short-circuited Ru(0001)/ZrO₂(111)/Ru(0001) capacitor with a polar Pca2_1 film, 6 cation planes thick, hcp Ru strained to fit the film, abrupt single-domain model, polarization counted from cubic fluorite, polarized from bottom to top, with one O vacancy just under cation plane 3 from the bottom (by its place in the cubic fluorite), on a site that is threefold in the bulk, one per 46 Å², neutral cell, planes counted from the interface that the polarization points away from by r2SCAN+rVV10 (remark: not checked against measurements) -> average atoms-in-molecules (AIM) charge per cation in cation layer 1 2.52 e, average atoms-in-molecules (AIM) charge per cation in cation layer 2 2.66 e, average atoms-in-molecules (AIM) charge per cation in cation layer 3 2.66 e, average atoms-in-molecules (AIM) charge per cation in cation layer 4 2.67 e, average atoms-in-molecules (AIM) charge per cation in cation layer 5 2.68 e, average atoms-in-molecules (AIM) charge per cation in cation layer 6 2.47 e
short-circuited capacitor of tetragonal P4mm BaTiO₃ (001) between a SrO-terminated SrRuO₃(001) bottom electrode and an Au(001) top electrode, 17 cation planes thick, ending in TiO2, cubic perovskite SrRuO3 and fcc Au strained to fit the film, abrupt single-domain model, polarized away from the top interface, reached by spontaneous reversal from the opposite polarity, planes counted from the interface that the polarization points away from by r2SCAN+rVV10 (remark: not checked against measurements) -> average atoms-in-molecules (AIM) charge per cation in cation layer 1 2.24 e, average atoms-in-molecules (AIM) charge per cation in cation layer 2 1.57 e, average atoms-in-molecules (AIM) charge per cation in cation layer 3 2.30 e, average atoms-in-molecules (AIM) charge per cation in cation layer 4 1.56 e, average atoms-in-molecules (AIM) charge per cation in cation layer 5 2.30 e, average atoms-in-molecules (AIM) charge per cation in cation layer 6 1.56 e
a shorted capacitor of wurtzite Al0.86B0.14N (0001) between Mo(111) electrodes, 8 cation planes thick, ordered alloy with zigzag chains of the rarer cation, bcc Mo strained to fit the film, abrupt single-domain model, planes counted from the interface that the polarization points away from by r2SCAN+rVV10 (remark: not checked against measurements) -> average atoms-in-molecules (AIM) charge per cation in cation layer 1 2.36 e, average atoms-in-molecules (AIM) charge per cation in cation layer 2 2.36 e, average atoms-in-molecules (AIM) charge per cation in cation layer 3 2.36 e, average atoms-in-molecules (AIM) charge per cation in cation layer 4 2.36 e, average atoms-in-molecules (AIM) charge per cation in cation layer 5 2.36 e, average atoms-in-molecules (AIM) charge per cation in cation layer 6 2.36 e